DFT results

compound & space group & case & method & remark & result \\
\hline
α-Al2O3 & R-3c & F on O's site next to Zn on Al's site, charge +1, spin 1/2, about C1 symmetry, nucleus: O with 4 Al at 1.87 to 2.03 Å, 2.51 Å from the atom with the most spin & DD-PBE0 on HSE06 geometries & - & a_iso(¹⁷O) -16.5 MHz; axial component of the ¹⁷O hyperfine tensor, (A∥ − A_iso)/2 -18.0 MHz; e²qQ/h for ¹⁷O -1.07 MHz; Voronoi spin population of the atom 0.100 electrons \\
m-hafnium(IV) oxide & - & complex formed by an aluminum-for-hafnium substitution and a sulfur-for-oxygen substitution, charge 0, spin 1/2, on the O site with 3 Hf at a mean 2.08 Å, about C1 symmetry, nucleus: O with 3 Hf at 2.05 to 2.14 Å, 2.67 Å from the atom with the most spin & HSE06 & this charge is never the stable one & a_iso(¹⁷O) -9.46 MHz; axial component of the ¹⁷O hyperfine tensor, (A∥ − A_iso)/2 -7.07 MHz; e²qQ/h for ¹⁷O 2.25 MHz; η 0.21; Voronoi spin population of the atom 0.042 electrons; l = 0 projected spin population in the atom's PAW sphere 0.001 electrons \\
monoclinic zirconium(IV) oxide & - & complex formed by a nitrogen-for-oxygen substitution and a silicon-for-zirconium substitution, charge +2, spin 1/2, on the O site with 3 Zr at a mean 2.09 Å, about C1 symmetry, nucleus: O with 1 Si at 1.71 Å and 2 Zr at 2.16 to 2.21 Å, 2.38 Å from the atom with the most spin & r2SCAN on HSE06 geometries & in a test radical the isotropic part was over 25% off the all-electron value & a_iso(¹⁷O) -25.7 MHz; axial component of the ¹⁷O hyperfine tensor, (A∥ − A_iso)/2 -7.43 MHz \\